Computed values

formula  case  theory  remark  most-stable-site segregation energy, bulk RuAl same-site reference, negative when bound [eV]
symmetric Σ7 (321)[-111] tilt grain boundary in RuAl (CsCl structure) decorated with Ni on Al sites  1.0 solute atoms per nm²  RPBE  not checked against measurements  -0.29